[transition-state theory on r2SCAN+rVV10] TiN(111), with a full layer of O in the places of the next N, and H on one O in three, tetraisopropoxohafnium adsorbed, 1.62 nm² cell, gas at 10 Pa (remark: not checked against measurements): log10(θ) at adsorption-desorption equilibrium for the intact molecule, 250 °C, reactions ignored = 0.0
[transition-state theory on rev-vdW-DF2//r2SCAN+rVV10] clean (110) surface of tungsten, MoF6 adsorbed on a full inhibitor layer of ethanol (bound by EtOH → C2H5O* + ½ H2; 6.7 per nm²), lateral cell area 1.48 nm², under 10 Pa of gas (remark: not checked against measurements; it binds more strongly between the inhibitors; the adsorbed precursor is ionized, so this holds only at about one per cell; with estimated vibrations): log10(θ) at adsorption-desorption equilibrium for the intact molecule, 400 °C, reactions ignored = -0.5
[transition-state theory on rev-vdW-DF2//r2SCAN+rVV10] clean (0001) surface of ruthenium, tricarbonyl(trimethylenemethane)ruthenium adsorbed on a full inhibitor layer of butylsilane (bound by SiH3(nBu) → SiC4H10* + H2; 6.3 per nm²), lateral cell area 1.57 nm², under 10 Pa of gas (remark: not checked against measurements; the reference layer relaxed to a lower form; with estimated vibrations): log10(θ) at adsorption-desorption equilibrium for the intact molecule, 250 °C, reactions ignored = -11.5
[transition-state theory on r2SCAN+rVV10] pristine amorphous HfO₂, methoxo(methyl)bis(methylcyclopentadienyl)hafnium adsorbed, lateral cell area 1.19 nm², under 10 Pa of gas (remark: crowded by its periodic images; one patch of a glass that a learned potential made; the adsorbed molecule has a nearly broken bond): log10(θ) at adsorption-desorption equilibrium for the intact molecule, 250 °C, reactions ignored = 0.0
[transition-state theory on r2SCAN+rVV10] bare Cu(111), (cyclopentadienyl)trimethoxohafnium adsorbed on a full inhibitor layer of acetic acid (bound by AcOH → C2H3O2* + ½ H2; 6.7 per nm²), less one molecule per cell,, 1.48 nm² cell, gas at 10 Pa (remark: not checked against measurements; with estimated vibrations): log10(θ) at adsorption-desorption equilibrium for the intact molecule, 250 °C, reactions ignored = -7.4
[transition-state theory on ωB97M-V//r2SCAN+rVV10] amorphous SiO₂ surface bearing 4.1 OH groups per nm², (tert-butylimido)tris(dimethylamido)tantalum adsorbed on a full inhibitor layer of (dimethylamino)trimethylsilane (bound by SiMe3(NMe2) + H* → SiC3H9* + C2H7N; 2.8 per nm²), lateral cell area 1.45 nm², under 10 Pa of gas (remark: not checked against measurements; one patch of a glass that a learned potential made; the slab has a lower form; with estimated vibrations): log10(θ) at adsorption-desorption equilibrium for the intact molecule, 250 °C, reactions ignored = -9.2